Formula & Symmetry & Functional & Wavenumber of the lowest-lying optical phonon at the Brillouin zone centre (negative if imaginary) [cm⁻¹] \\
\hline
TiCdPAs & R3m, #160 & GGA-PBEsol & 48.80 \\